{"compound": "wurtzite AlN alloyed with La at 16.7% of the cation sites", "system": "(0001) film at +1% biaxial strain, one quasi-random Al40La8N48 cell, single domain", "method": "DFT-r2SCAN", "remark": "the same calculation in r2SCAN+rVV10 missed its lab check", "piezoelectric constant d33,f of a clamped film (along its normal) [pm/V]": 4.34}
{"compound": "the reaction ZrBr3* → ZrBr2* + Br* on Si-terminated ZrSi2(021) (axes c < a < b)", "method": "harmonic transition-state theory on rev-vdW-DF2", "remark": "this method missed its lab check on barriers", "log10 of the forward rate constant in s⁻¹ (200 °C)": 5.6, "log10 of the forward rate constant in s⁻¹ (300 °C)": 6.9, "log10 of the forward rate constant in s⁻¹ (400 °C)": 7.8, "log10 of the backward rate constant in s⁻¹ (300 °C, per site at unit coverages)": 6.3}
{"compound": "isolated slab with 6 metal-atom layers built from bulk non-polar Pbcn ZrO2 in the (001) orientation", "system": "indexed on a 5.0 × 5.6 × 5.2 Å cell, with 1 H2O taken up on each face per 28 Å² cell", "method": "r2SCAN+rVV10", "remark": "the same calculation in HSE06 missed its lab check; the Pbcn crystal isn't quite a minimum; it may have no barrier to the lower form; sensitive to the arrangement of H; only metastable; the k-mesh can miss a band edge", "ionisation energy (from the bulk band edge, mean of both faces) [eV]": 6.72}
{"compound": "β-Si3N4(0001) with 6.0 OH and 6.0 NH per nm², carrying the product of O-H* + Ru(tmm)(CO)3 → O-Ru(CO)3(tmm·H)*", "system": "H2 adsorbed, 1.50 nm² cell", "method": "r2SCAN+rVV10", "remark": "not checked against measurements; the slab has a lower form", "molecular adsorption energy (negative if bound) [eV]": -0.08}
{"compound": "fluorinated α-Al2O3 (0001) surface with an F coverage of 15.3 nm⁻²", "system": "ligand transfer F* + HCOOH → HCOO* + HF, which hands HCOO to a top Al atom (originally bonded to 3 O and 3 F), 1.37 nm² cell", "method": "RPBE//r2SCAN+rVV10", "remark": "not checked against measurements", "adsorption energy before reaction (negative if bound) [eV]": 0.09}
{"compound": "a-InGaZnO4 (cooling rate 3 K/ps)", "system": "Zn atom (bonded to 4 O; 2.55 Å from the defect) at an O vacancy holding one H (charge +1; as H on metal; the missing O was bonded to 3 Ga; nearest metals Ga at 1.6 Å, Ga at 2.1 Å, Ga at 2.7 Å, Ga at 2.8 Å and In at 3.3 Å)", "method": "DFT-r2SCAN", "remark": "not checked against measurements; a learned potential made the glass; includes a lasting rearrangement of the glass; without the cell's charged background, about 0.2 eV higher per unit of positive charge; with the core hole its sign may differ", "initial-state Zn 1s binding-energy shift (relative to its element's mean in the defect-free film) [eV]": -0.45, "initial-state Zn 1s binding-energy shift (relative to the same atom without the defect) [eV]": 0.13}
{"compound": "two-atom system of uncharged Br and Os in free space", "system": "lowest electronic state found, the interaction energy over the bare nuclei's repulsion", "method": "scalar-relativistic r2SCAN", "remark": "not checked against measurements; lacks spin-orbit coupling, which matters here", "screening function (1.8 Å apart)": 5.99e-05, "screening function (2 Å apart)": -0.000115, "screening function (2.2 Å apart)": -0.000183}
{"compound": "two-atom system of uncharged Fe and Nb in free space", "system": "lowest electronic state found, relative to the separate atoms", "method": "scalar-relativistic CCSD(T)", "remark": "not checked against measurements", "interaction energy (0.7 Å apart) [eV]": 526.6, "interaction energy (0.8 Å apart) [eV]": 288.7, "interaction energy (0.9 Å apart) [eV]": 163.0, "interaction energy (1 Å apart) [eV]": 93.82, "interaction energy (1.2 Å apart) [eV]": 29.83, "interaction energy (1.4 Å apart) [eV]": 7.060}
{"compound": "breakdown of CHCCH already adsorbed on molybdenum (321) into CHC* and CH*", "method": "r2SCAN+rVV10//rev-vdW-DF2", "remark": "not checked against measurements", "reaction energy (each species adsorbed separately) [eV]": -0.55}
{"compound": "a free-standing (0001) film of 2 cation layers cut from wurtzite (P63mc) AlN", "system": "2×2 cell, with 3 × (OH⁻ added on the positive face and H⁺ added on the negative face) per 33 Å² cell, faces named by its polarization as cut", "method": "r2SCAN+rVV10", "remark": "not checked against measurements; the film left that phase as it relaxed, and what it became depends on the search; the phase may yet survive in DFT", "effective coordination number in cation layer 1 (counted from the polarization's positive face)": 4.4, "effective coordination number in cation layer 2 (counted from the polarization's positive face)": 3.9}
{"compound": "CHC(CF3)O adsorbed on Ru(0001)", "method": "r2SCAN+rVV10//rev-vdW-DF2", "remark": "the same calculation in rev-vdW-DF2 missed its lab check", "formation energy (against CH4(g), H2O(g), HF(g) and H2(g)) [eV]": 4.43}
{"compound": "wurtzite GaN", "space_group": "P63mc", "system": "B on Ga's site next to interstitial N, charge 0, spin 1/2, about Cs symmetry, nucleus: Ga with 4 N at 1.94 to 1.97 Å, 4.28 Å from the atom with the most spin, mean of 2 alike", "method": "DFT-HSE06", "remark": "the isotropic part lacks core polarization", "principal ⁶⁹Ga hyperfine value (smallest in size) [MHz]": 11.9, "principal ⁶⁹Ga hyperfine value (middle in size) [MHz]": 12.1, "principal ⁶⁹Ga hyperfine value (largest in size) [MHz]": 16.5}
{"compound": "an isolated pair of neutral F and Hg atoms", "system": "lowest electronic state found, head-on collision, by centre-of-mass energy", "method": "scalar-relativistic Hartree-Fock", "remark": "not checked against measurements", "distance of closest approach (at 1 eV) [Å]": 1.710, "distance of closest approach (at 3 eV) [Å]": 1.598, "distance of closest approach (at 10 eV) [Å]": 1.416, "distance of closest approach (at 30 eV) [Å]": 1.214, "distance of closest approach (at 100 eV) [Å]": 0.962, "distance of closest approach (at 300 eV) [Å]": 0.733}
{"compound": "freestanding (111)-oriented HfO2 thin film 5 cation layers thick, cut from the ferroelectric orthorhombic Pca2_1 phase", "system": "polar axis c, bare", "method": "r2SCAN+rVV10", "remark": "not checked against measurements", "effective coordination number in cation layer 1 (counted from the polarization's positive face)": 5.6, "effective coordination number in cation layer 2 (counted from the polarization's positive face)": 6.7, "effective coordination number in cation layer 3 (counted from the polarization's positive face)": 6.6, "effective coordination number in cation layer 4 (counted from the polarization's positive face)": 6.7, "effective coordination number in cation layer 5 (counted from the polarization's positive face)": 5.7}
{"compound": "clean C54-TiSi2(001)", "system": "reaction Hf(NMe2)4 → Hf(NMe2)3* + NMe2* (Hf(NMe2)4 = tetrakis(dimethylamido)hafnium) at a full inhibitor layer of butanethiol (bound by BuSH → C4H9S* + H*; 5.1 per nm²), 1.57 nm² cell", "method": "r2SCAN+rVV10", "remark": "not checked against measurements; a surface atom is drawn up, over an unknown barrier; from a constrained structure, not a true saddle; includes a rearrangement of the surface; other bonds change too; the inhibitors move aside, over an unknown barrier; the slab has a lower form", "transition-state energy (relative to the separated reactants) [eV]": 3.10, "activation barrier (from the adsorbed state) [eV]": 3.69, "shift of the transition-state energy by the inhibitor (inhibited less uninhibited surface, each at its best site) [eV]": 5.92}
{"compound": "AlRh", "space_group": "Pm-3m", "system": "off-center C_Rh", "method": "LAK + defect scattering theory", "remark": "not checked against measurements; may not be converged with the cell's size", "residual resistivity in the dilute limit [μΩ cm per at.%]": 37.8}
{"compound": "dissociation of gaseous V(NH2)3 into V(NH2)2 and NH2", "method": "r2SCAN-D4//ωB97X-D3(BJ)", "remark": "not checked against measurements", "bond dissociation energy at 0 K [eV]": 3.42}
{"compound": "O interstitial near the Si4O5N2–Si(001) interface", "system": "5.0 Å into the amorphous Si4O5N2 from interface 2, bonded to 1 N + 1 Si at charge 0, bonded to 2 Si at charge -2", "method": "DFT-HSE06", "remark": "one site in one model; a metastable level; not converged with the cell's size; its depth differs with its charge; this method missed its lab check; includes rebonding", "mass-weighted displacement ΔQ between the charge states (0/-1) [amu^½ Å]": 16.2}
{"compound": "a 4-atom W cluster on monolayer MoS2", "system": "unreacted with the surface", "method": "r2SCAN+rVV10", "remark": "this method missed its lab check; rests on an intact structure that is metastable against reacting with the surface; the flat form isn't level", "energy of the heaped or upright form less the flat-lying form [eV]": -1.21}
{"compound": "C15 HfNi2", "space_group": "Fd-3m", "system": "r2SCAN structure", "method": "PBEsol + Boltzmann transport with a constant relaxation time", "remark": "the same calculation in r2SCAN missed its lab check on Hall coefficients for a constant mean free path; the mean Hall coefficient's sign depends on the scattering that is assumed", "ordinary weak-field Hall coefficient at 295 K (negative if electron-like) [×10⁻¹⁰ m³/C]": 3.10}
{"compound": "indium gallium oxide (amorphous, 1 In per 1 Ga)", "system": "O atom (bonded to 2 In and 1 Ga; to 3 In and 1 Ga without the defect; 3.62 Å from the defect) at interstitial H (charge +1; as a hydroxyl; nearest metals Ga at 2.4 Å, In at 2.7 Å, In at 2.8 Å, Ga at 3.1 Å and Ga at 3.3 Å)", "method": "DFT-r2SCAN", "remark": "such values missed their lab check; a learned potential made the glass", "quadrupole coupling C_Q of ¹⁷O [MHz]": 4.89, "field-gradient asymmetry η": 0.77}
{"compound": "Ce-doped monoclinic (P21/c) HfO2 with 6.25% of the cation sites substituted, the dopants filling adjacent cation planes in turn, normal to the polar phase's c axis", "system": "stress-free, Hf30Ce2O64 cell", "method": "r2SCAN+rVV10", "density [g/cm³]": 9.941, "effective polar phonon frequency [cm-1]": 338}
{"compound": "short-circuited Al(111)/wurtzite Al0.67Sc0.33N(0001)/Al(111) capacitor", "system": "8 cation planes thick, ordered alloy with zigzag chains of the rarer cation, fcc Al strained to fit the film, abrupt single-domain model, with 1/3 N added for each outermost cation at its top interface, polarized away from the top interface", "method": "HSE06 band edges on the r2SCAN+rVV10 line-up", "remark": "this method missed its lab check; an electrode reconstructed", "electron barrier (interface that the polarization points away from) [eV]": 1.18, "electron barrier (interface that the polarization points toward) [eV]": 1.48, "hole barrier (interface that the polarization points away from) [eV]": 3.09, "hole barrier (interface that the polarization points toward) [eV]": 2.79}
{"compound": "gaseous Mo(O)EtCl⁺", "system": "doublet, cation of: chloro(ethyl)oxomolybdenum", "method": "ωB97X-D3(BJ)", "Mo-O distance [Å]": 1.621, "Mo-C distance (center to ligand) [Å]": 2.060, "Mo-Cl distance [Å]": 2.202, "C-Mo-Cl angle [degrees]": 112, "C-Mo-O angle [degrees]": 105, "Cl-Mo-O angle [degrees]": 119}